formula  symmetry  system  functional  remark  result
monoclinic Ba2LaNbO6  C2/m  titanium replacing lanthanum, 1 out of 4  r²SCAN  -  net spin moment of the cell 1 μB; largest spin moment on one atom 0.495 μB
Sb6SSe4Te4  -  atomically thin sheet  PBEsol+D3  doubtful  electron affinity 4.6 eV
tetragonal CuCr2Se4  I41/amd  antimony replacing copper, 1 out of 4  BLYP  doubtful: it includes the strain energy of another functional's geometry  substitution energy 0.8 eV
α-cadmium sulfate  Pmn21  -  PBE  -  calculated band gap 3.0 eV
hcp yttrium  P63/mmc  (0001)-oriented surface, 16.7 Å thick  PBEsol  -  density of states within about 0.2 eV of the Fermi level 2.229 states/eV per atom
ZnTiO2Cl2  Pmm2  sheet, 2 layers  PBE+D3(BJ)  -  calculated smallest direct gap 1.738 eV
hexagonal WMoSe2Te2  P-6m2  -  rev-vdW-DF2  -  lattice constant a 3.412 Å; lattice constant c 13.61 Å
monoclinic Sc3InSi4O14  C2  -  PBE  doubtful: it includes the strain energy of another functional's geometry  formation energy -2.9 eV per atom
NaBiSSe  R3m  -  AM05  -  volume 26 Å³ per atom
orthorhombic Ta3As2P  Imm2  (0 1 0)-oriented surface, 15.2 Å thick  PBEsol  -  mean distance to the nearest neighbour 2.528 Å; distance between the film's outermost nuclei 13.93 Å; shortest distance between two atoms 2.414 Å
protactinium diantimonide  -  (100) slab, around 9 angstroms thick, outermost antimony swapped out for phosphorus  HSEsol  -  calculated smallest direct gap 0.482 eV
orthorhombic LiNb2O5  Pmmn  (0 1 0)-oriented surface, 12.1 Å thick  r²SCAN  -  surface energy 0.9 J/m²
monoclinic PdNiGe2  P21/m  (0 1 0)-oriented surface, 5.2 Å thick  PBEsol  -  mean distance to the nearest neighbour 2.341 Å; distance between the film's outermost nuclei 3.430 Å; shortest distance between two atoms 2.279 Å
Sr4Hf2ZrSnO12  P2/m  -  PBEsol  -  mean electron effective mass 0.52 electron masses
monoclinic Rb2NaAgTi2O6  C2  -  MACE-MPA-0 (machine-learned potential)  -  elastic Debye temperature 287.1 K
orthorhombic BaSrZrTiO6  Pmm2  -  vdW-DF-C09  -  formation energy -3.6 eV per atom
TiMoSi2  -  (100) slab, ≈8-Å-thick layer with the outermost Ti substituted by Ta, indices in the ordered crystal's lattice basis  r²SCAN  -  density of states within about 0.2 eV of the Fermi level 0.523 states/eV per atom
zinc-blende InSb  F-43m  Cd substituting for In, 1 in 16  PBEsol  doubtful  substitution energy 0.4 eV
ZnCdIn4S8  F-43m  -  MACE-MPA-0 (machine-learned potential)  -  formation energy -0.6 eV per atom
rhombohedral AuCrS2  R-3m  neutral oxygen interstitial, simulation box of 28 atoms  r²SCAN  -  net spin moment of the cell 21 μB; largest spin moment on one atom 3.050 μB
monoclinic Fe5Ni3B4  Pm  -  r²SCAN  -  net magnetic moment 1.1 μB per atom
orthorhombic CaAg  Cmcm  neutral vacant calcium site, simulation box of 24 atoms  r²SCAN  -  mean outward shift of the defect site's first shell of neighbours 0.041 Å; largest shift of a host atom 0.133 Å
TiO2  -  (100) film, about 12 Å thick  PW91  -  electron affinity 4.5 eV
tetragonal HfZr3C4  I4/mmm  -  PBE  -  density of states within about 0.4 eV of the Fermi level 0.156 states/eV per atom